Calculated properties

formula, space group, case, functional, remark, result, expt.
ScTiIr(100) surface, Pnma, 9.7 Å film, MACE-MPA-0 (machine-learned potential), -, E_surf 1.60 J/m2, -
TaPt2(001) surface, Cmcm, 11.8 Å film, MS-PBEl, -, density of states N(E) averaged over approximately EF ± 0.2 eV 0.497 states/eV per atom, -
Ti4GaAlN2(11-20) surface, P-6m2, 4.5 Å film, LDA, -, density of states N(E) averaged over approximately EF ± 0.2 eV 0.593 states/eV per atom, -
MgCdZn4S6, Cm, -, MACE-MPA-0 (machine-learned potential), -, G_Hill 26.49 GPa; aggregate Young's modulus Y (VRH) 69.92 GPa; maximum zone-centre vibrational frequency of the computational cell 313.6 1/cm; ΔE_mix vs. Cmc21 MgZn2S3 and Cmc21 CdZn2S3 0.467 meV/atom; Poisson's ratio (Voigt–Reuss–Hill average) 0.320; longitudinal sound velocity vl (polycrystalline) 5.140 km s⁻¹, -
LaAu3, P63/mmc, -, HSE06, -, compression modulus 83 GPa, -
β-GaS, P63/mmc, "Na substituting for Ga, 1 in 16", HSE06+D3(BJ), -, calculated widest band gap in the vicinity of the Fermi level 1.132 eV; calculated highest occupied to lowest unoccupied eigenvalue gap 1.132 eV, undoped GaS (P63/mmc): band gap 2.5 eV
LiAlSi2O6, C222, -, LDA, -, calculated widest band gap in the vicinity of the Fermi level 4.932 eV; calculated highest occupied to lowest unoccupied eigenvalue gap 4.932 eV, -
Ge4SSe3, P21/m, "neutral sulfur on the selenium site (site 2 of 3), 32-atom cell, from the pure elements", HSE06, doubtful: it includes the strain energy of another functional's geometry, formation energy -0.07 eV, -
Sn2S3Se, Cm, -, r2SCAN+D3(BJ), doubtful, directionally averaged hole effective mass (harmonic mean) 0.546 m_e, -
MgRh2Si, Fm-3m, -, r²SCAN, -, volume 13.2 Å³/atom, -
CaPt2Ga2(100) surface, P4/nmm, 4.1 Å film, HISS+SOC, doubtful: it includes the strain energy of another functional's geometry, E_surf 1.11 J/m2, -
Sc5Sb4Se, Immm, "(010) surface, 8.6 Å film", HSE06, -, calculated band gap 0.00 eV, -
IrPt2B2(100) surface, C2/m, 12.1 Å film, WC, doubtful: it includes the strain energy of another functional's geometry, E_surf 2.02 J/m2, -
In6AlPSb6, P1, "lead incorporated on the indium sublattice (site 3 of 3), 1 in 12", r²SCAN, "doubtful: the moment doesn't fit the electron count, so bands are partly filled on this k-mesh", net spin magnetic moment per cell 0.667 μ_B; maximum spin magnetic moment on a single atom 0.067 μ_B, -
LiNbO2, P63/mmc, "antimony incorporated on the niobium sublattice, 1 in 8", LDA, doubtful: it includes the strain energy of another functional's geometry, substitution energy E_sub 6.03 eV, -
thortveitite-type Sc2Ge2O7, -, "palladium incorporated on the germanium sublattice, 1 in 6", AM05, doubtful: it includes the strain energy of another functional's geometry, substitution energy E_sub 5.61 eV, -